Ca2GeSe3 in Cm; r²SCAN+rVV10; V/N: 25 Å³ per atom
InNdO3 in P6_3cm; r²SCAN+rVV10; modulus of elasticity in shear: 58 GPa; modulus of elasticity: 155 GPa
Y2Sc4Si6O21 in C2; DFT (r2SCAN); bulk modulus: 161 GPa
CaYMgSi2 in Pnma; DFT (r2SCAN); r2SCAN square-wire resistivity ρ (w = 8 nm, T = 300 K): 63.0 μΩ cm
MgSi5C5 in P3m1; hybrid DFT (HSE06); Nv*K* for holes (HSE06): 5.4; smallest principal hole effective mass (HSE06): 0.21 m₀; maximum effective mass of holes over all directions with the HSE06 hybrid functional: 3.04 m₀; min[E_VB1(k) − E_VB2(k)] for the top two valence bands near the VBM (HSE06): 0.78 eV; assured valence-band Fermi surface complexity factor Nv*K* from HSE06: 5.4; assured DOS mass md* for holes from HSE06: 1.69 m₀
pyrochlore Mn2Lu2O7, temperature: 300; Boltzmann equation in r²SCAN+U; mean fractional phonon linewidth ⟨Γ/ω⟩ at T = 300 K from r²SCAN+U: 3.0 %; wave-like tunneling fraction of the lattice thermal conductivity at 300 K from the Boltzmann transport equation with r2SCAN+U: 13.08 %
CaLiPO4 (10-11) surface in P31c, another cut of the same face; DFT (PBEsol) (remark: may be polar); surface formation energy: 0.8 J m-2
PdMnO4 in P2_12_12; r²SCAN+U; calculated Eg (direct): 0.87 eV
D03 WTa3; the Boltzmann equation for a metal (on r²SCAN's electron-phonon coupling, with PBEsol's spin-orbit correction); electron MFP at 300 K (r²SCAN, incl. SOC correction if any): 5.2 nm; intrinsic (phonon-limited) resistivity ρe-ph at T = 300 K (r²SCAN plus SOC correction, if any): 10.91 μΩ cm; 300 K resistivity of 8-nm-wide square nanowires from r2SCAN, corrected for spin-orbit interaction where applicable: 17.2 μΩ cm; r2SCAN Drude scattering time τ of electrons at 300 K, including any SOC correction: 6.7 fs; resistivity along the most resistive direction divided by that along the least resistive (r²SCAN, any spin-orbit correction included): 1.00; electrical resistivity due to phonon scattering at 300 K in the direction of highest conductivity (r²SCAN plus any spin-orbit coupling correction): 10.91 μΩ cm
Re2Rb4O9 in C2; DFT (r2SCAN); D_calc: 4.99 g/cm3; ΔE vs. competing phases: 11 meV atom⁻¹; E_coh: 4.90 eV per atom
Cu3BS4 in P-43m; DFT (r2SCAN); difference in %R between polarizations (λ = 555 nm): 0 points
ordered Cd0.5Zn0.5I2 in P-43n; DFT (r2SCAN); modulus of elasticity in shear: 3 GPa; modulus of elasticity: 7 GPa